Computed values

According to ωB97X-D3(BJ), gaseous CoCp(CO)(OH2) (name: aqua(carbonyl)(cyclopentadienyl)cobalt) (remark: a ground state's spin is unsure) has a Hirshfeld spin population on the carbonyl ligand of -0.07 and a Hirshfeld spin population on the aqua ligand of 0.05.